{"compound": "tetragonal ScSi2TaO8", "space_group": "I-4m2", "system": "-0.75% biaxial strain parallel to (110)", "method": "PBEsol", "static dielectric constant": 13.2}